Within WC, LiNa3Rb2H6 in C2, monoclinic (remark: doubtful: it includes the strain energy of another functional's geometry) is found to have an E_mix (ref. RbNa2H3 and RbLi2H3, both Immm) of 11.25 meV/atom.